sX-LDA predicts that the (100) surface of dimagnesium silicide (Mg₂Si) (P4/nmm) (slab thickness = 8.3 Å) (remark: doubtful: it includes the strain energy of another functional's geometry) has a specific surface energy of 0.8 J/m². r2SCAN+rVV10 predicts that a Co₂Ge₃(010) slab (C2/c) (slab thickness = 4.9 Å) has a specific surface energy of 1.3 J/m². r2SCAN+SOC predicts that a Cu₂Ni₂Ru(10-11) slab (R-3m) (slab thickness = 6.6 Å) (remark: doubtful: it includes the strain energy of another functional's geometry) has a specific surface energy of 2.3 J/m². DFT (PBEsol) gives a B₂CRh₂Tb(100) slab (I4/mmm) (slab thickness = 7.5 Å) a specific surface energy of 2.1 J/m². r2SCAN meta-GGA predicts that a Ni₂SbSn(11-20) slab (P-6m2) (slab thickness = 9.8 Å) has a specific surface energy of 1.3 J/m². r2SCAN+D3(BJ)-ATM+SOC predicts that the (001) surface of cadmium diarsenide (CdAs₂) (P4₁2₁2) (slab thickness = 15.5 Å) (remark: doubtful: it includes the strain energy of another functional's geometry) has a specific surface energy of 0.4 J/m². BEEF-vdW predicts that a Cu₃Ge₂Sr(100) slab (C2/m) (slab thickness = 14.2 Å) (remark: doubtful: it includes the strain energy of another functional's geometry) has a specific surface energy of 0.9 J/m². HSE06 hybrid DFT gives a Pb₃Se₃SnTe(110) slab (P4mm) (slab thickness = 12.6 Å) (remark: doubtful: it includes the strain energy of another functional's geometry) a specific surface energy of 0.1 J/m². HSE06 hybrid DFT gives a BiGePt₂(010) slab (Pbcm) (slab thickness = 10.9 Å) (remark: doubtful: it includes the strain energy of another functional's geometry) a specific surface energy of 0.7 J/m². r2SCAN meta-GGA gives an AuBiSr(110) slab (F-43m) (slab thickness = 5.0 Å) a specific surface energy of 0.6 J/m². DFT-LDA predicts that a H₆K₂Mn(110) slab (Fm-3m) (slab thickness = 8.6 Å) (remark: doubtful: it includes the strain energy of another functional's geometry) has a specific surface energy of 0.3 J/m². HSE06 hybrid DFT predicts that the (010) surface of V3W2Mo3 (Immm) (10.9 Å film) (remark: doubtful: it includes the strain energy of another functional's geometry) has a specific surface energy of 3.3 J/m². SevenNet-l3i5 (machine-learned potential) predicts that the (101) surface of Hf3Ge2 (P4/mbm) (9.7 Å film) has a specific surface energy of 1.7 J/m². HISS predicts that a MgN₂Zr(110) slab (I4₁/amd) (slab thickness = 14.1 Å) (remark: doubtful: it includes the strain energy of another functional's geometry) has a specific surface energy of 3.0 J/m². DFT (PBEsol) predicts that the (110) surface of B2 ScIr (Pm-3m) (9.0 Å film) has a specific surface energy of 2.0 J/m². r2SCAN meta-GGA gives the (110) surface of CoNi2Cu2Al5 (P4mm) (8.2 Å film) a specific surface energy of 1.5 J/m². DFT (PBEsol) gives the (100) surface of La8AgGa2 (C2/m) (18.1 Å film) a specific surface energy of 1.0 J/m². DFT-LDA predicts that an AgAl₃Ni₂(11-20) slab (P3m1) (slab thickness = 5.6 Å) (remark: doubtful: it includes the strain energy of another functional's geometry) has a specific surface energy of 1.6 J/m². WC predicts that a Ru₂W(001) slab (I4₁/amd) (slab thickness = 11.7 Å) (remark: doubtful: it includes the strain energy of another functional's geometry) has a specific surface energy of 3.6 J/m². SCAN+rVV10 predicts that the (001) surface of Ta3WMo8 (Immm) (9.5 Å film) (remark: doubtful: it includes the strain energy of another functional's geometry) has a specific surface energy of 3.9 J/m². N12 predicts that an Al₄PtSi(10-10) slab (R-3m) (slab thickness = 7.3 Å) (remark: doubtful: it includes the strain energy of another functional's geometry) has a specific surface energy of 1.4 J/m². HSE06 hybrid DFT predicts that a TiZn₃(0001) slab (P6₃/mmc) (slab thickness = 4.3 Å) (remark: doubtful: it includes the strain energy of another functional's geometry) has a specific surface energy of 1.3 J/m². r2SCAN+rVV10 gives a GeMg₂O₈Sn₂(100) slab (C2/m) (slab thickness = 15.0 Å) a specific surface energy of 1.0 J/m². r2SCAN meta-GGA gives an As₂Ga₂InSb(010) slab (Cm) (slab thickness = 4.2 Å) a specific surface energy of 0.5 J/m². r2SCAN meta-GGA gives the (110) surface of PdNi4 (I4/m) (12.0 Å film) a specific surface energy of 2.5 J/m². DFT (PBEsol) gives a ClCoHO(11-20) slab (P6₃mc) (slab thickness = 4.9 Å) a specific surface energy of 0.2 J/m². r2SCAN+rVV10 gives a Ga₄LaNiRh₂(10-10) slab (R-3m) (slab thickness = 3.6 Å) (remark: doubtful: it includes the strain energy of another functional's geometry) a specific surface energy of 1.6 J/m². r2SCAN meta-GGA predicts that the (110) surface of Cs2SiH6 (Fm-3m) (8.9 Å film) has a specific surface energy of 0.2 J/m². r2SCAN meta-GGA predicts that a Cr₂MnO₈W(100) slab (Cmmm) (slab thickness = 9.5 Å) (remark: not the ground state) has a specific surface energy of 1.3 J/m². HSE06 hybrid DFT predicts that an AlCaGa₂Pd₄(10-10) slab (R-3m) (slab thickness = 6.2 Å) (remark: doubtful: it includes the strain energy of another functional's geometry) has a specific surface energy of 1.2 J/m². DFT (PBEsol) predicts that a CrNbP(10-10) slab (P-62m) (slab thickness = 22.1 Å) has a specific surface energy of 2.7 J/m². r2SCAN meta-GGA gives an As₄CdIn₄Se(11-20) slab (R3m) (slab thickness = 8.6 Å) a specific surface energy of 0.5 J/m².